First-principles data

Formula & System & Method & Remark & k_B T² d ln k_des/dT for molecular desorption at 250 °C [eV] & log10 of the rate constant for non-dissociative desorption in s⁻¹ at 150 °C & log10 of the rate constant for non-dissociative desorption in s⁻¹ at 250 °C & log10 of the rate constant for non-dissociative desorption in s⁻¹ at 350 °C \\
\hline
a-SiO2 (4.1 OH/nm²) & Mo(CO)6 adsorbed on a full inhibitor layer of trimethoxy(phenyl)silane (bound by SiPh(OMe)3 + H* → SiC8H11O2* + CH4O; 2.1 per nm²), 1.45 nm² surface unit cell & transition-state theory on HSE06-D3(BJ)//r2SCAN+rVV10 & not checked against measurements; one patch of a glass that a learned potential made; the slab has a lower form; with estimated vibrations & 0.57 & 9.5 & 10.9 & 11.8 \\